First-principles data

DFT-r2SCAN predicts that orthorhombic SrNiAl4 (space group Pmma, No. 51) has a K_0 of 59 GPa. r²SCAN+rVV10 predicts that the (0001) facet of trigonal Pt3P2S8 (space group P-3m1, No. 164) has a VBM depth below vacuum of 6.3 eV. DFT-r2SCAN gives the (102) surface of La2Ni4GeSb3 (space group P-4m2) (no spin) a specific surface energy of 1.1 J m⁻². r²SCAN+rVV10 gives monoclinic CdC5N4H5Cl3 (space group P21/c, No. 14) a K_0 of 24 GPa. DFT-r2SCAN gives tetragonal Sr3GeO5 (space group I4cm, No. 108) a K_0 of 82 GPa. r²SCAN+rVV10 gives delta-strontium metasilicate a formation energy per atom of -3.3 eV atom⁻¹. As measured, SrSiO3 (C2/c) has a formation enthalpy of -3.3868 eV/atom (298 K). r²SCAN+rVV10 predicts that cubic Na2Ca3Al2F14 (space group I213, No. 199) has an elongation ratio of the Wulff shape of 1, a flatness of the equilibrium crystal habit of 1, an area fraction of the dominant facet family in the Wulff shape of 46 %, an average surface energy γ_avg of the Wulff particle of 0.79 J m⁻², a formation energy of a 5-nanometer particle of -3.847 eV atom⁻¹ and a degree of sphericity of the equilibrium crystal habit of 0.971. r²SCANh gives monoclinic Mg2ZnTe3 (space group Cc, No. 9) an atomic volume of 32 Å3/atom. r²SCAN+U+rVV10 gives distorted infinite-layer CaFeO2 a density ρ of 4.21 g/cm³ and a signed distance to the hull of all other phases (positive above) of 32 meV per atom. HSE06+D3 predicts that RbBiO2 (space group C2/c) has a formation energy per atom of -1.4 eV atom⁻¹. DFT-r2SCAN gives tetragonal MnIr4 (space group I4/m, No. 87) an energy gain of noncollinear order over the lowest collinear state of 0.0 meV per magnetic atom, a stabilisation energy of non-collinear magnetic order at fixed crystal structure of 0.0 meV per magnetic atom, an E(lowest coplanar or collinear) − E(noncoplanar) of 0.0 meV per magnetic atom, an energy gain of the lowest magnetic state found (collinear or noncollinear) over the trial's own order of 0.0 meV per magnetic atom, a m_net per magnetic atom (spins free to rotate) of 0.00 μB and a magnetization allowing for noncollinear spins of 0.00 T. DFT-r2SCAN gives the (100) facet of orthorhombic Ba2AgZn3 (space group Fmmm, No. 69) a specific surface energy of 0.6 J m⁻². DFT-r2SCAN gives Li6Zn3(BO3)4 (space group P-1) a modulus of rigidity of 39 GPa and a Young's modulus of 100 GPa. DFT-r2SCAN gives the (0001) facet of rhombohedral GdAgSe2 (space group R-3m, No. 166) (remark: may be polar) a specific surface energy of 0.8 J m⁻². r²SCAN+D4 gives the (001) facet of triclinic VS2I2 (space group P-1, No. 2) a specific surface energy of 0.1 J m⁻². DFT-r2SCAN gives monoclinic Hf4BN2 (space group C2/m, No. 12) an atomic volume of 14 Å3/atom. r²SCAN+rVV10 predicts that orthorhombic TlPb3Se4 (space group Cmmm, No. 65) has an atomic volume of 28 Å3/atom. DFT-r2SCAN predicts that hexagonal Na5Np3O12 (space group P-62m, No. 189) has a calculated E_gap of 0.0 eV. r²SCAN+rVV10 predicts that orthorhombic Pr5Ge2Te2 (space group Cmce, No. 64) has a density ρ of 6.96 g/cm³, a signed distance to the hull of all other phases (positive above) of 38 meV per atom and a N(E_F) of 0.71 per eV per atom. DFT-r2SCAN predicts that monoclinic Zr2Ta3Ga2Ge2 (space group P21/c, No. 14) has a formation energy per atom of -0.6 eV atom⁻¹. r²SCAN+rVV10 predicts that orthorhombic Ce2Ni2Zn (space group Immm, No. 71) has a modulus of rigidity of 19 GPa and a Young's modulus of 52 GPa. RPBE gives the (010) facet of orthorhombic SmIrIn2 (space group Cmcm, No. 63) an energy of hydrogen adsorption with the revised Perdew–Burke–Ernzerhof (RPBE) functional of -0.17 eV, an energy of sulfur adsorption with the revised Perdew–Burke–Ernzerhof (RPBE) functional of -1.93 eV and a hydrogen adsorption energy minus sulfur adsorption energy calculated with the RPBE functional of 1.76 eV. r²SCAN+rVV10 gives tetragonal Ag2CuPTe4 (space group I-4, No. 82) a magnetization M of 0.0 μB/atom. DFT-r2SCAN predicts that MgSc2O4 (space group Fd-3m) has a magnetization M of 0.0 μB/atom. r²SCAN+rVV10 predicts that monoclinic BiTeS (space group P21/c, No. 14) has a modulus of rigidity of 17 GPa and a Young's modulus of 43 GPa. r²SCAN+rVV10 predicts that the (110) surface of ZrAu (space group P4/mmm) has a specific surface energy of 1.7 J m⁻². DFT-r2SCAN predicts that trigonal Sc4In2O9 (space group P-3c1, No. 165) has a hole self-trapping energy of 0.44 eV and a hole polaron level depth (ε_pol − E_VBM) of 1.40 eV. DFT-r2SCAN gives tetragonal ordered Ag2Te0.5Se2.5 (space group I4/m, No. 87) a density ρ of 7.25 g/cm³, a signed distance to the hull of all other phases (positive above) of 16 meV per atom, an atomisation energy per atom of 2.72 eV atom⁻¹ and a N(E_F) of 0.45 per eV per atom. DFT-r2SCAN predicts that a B_{i} center in orthorhombic Pd6Al5 (space group Immm, No. 71) has a change in cell volume induced by one extra boron atom of 1.6 Å3 and a net cell magnetic moment change ΔM for one added B atom of 0.00 μB. G0W0 from r²SCAN (with r²SCAN's spin-orbit coupling added) predicts that SrCaTi2O6 (space group Cmcm) has a calculated direct QP gap (G₀W₀+SOC) of 3.86 eV and a calculated ΔE_g (direct minus fundamental, SOC-corrected G0W0) of 0.00 eV. r²SCAN+U gives Cu11Mn13O32 (space group C2/m) a site magnetic moment (max.) of 3.42 μB, a spontaneous magnetization of 0.77 T, a magnitude of the spin polarisation P at the Fermi energy of 100 % and an energy gain of the FM state over the most stable alternative spin configuration of -20 meV per magnetic atom. r²SCAN+rVV10 predicts that rhombohedral La5Te4I (space group R-3m, No. 166) has an atomic volume of 34 Å3/atom.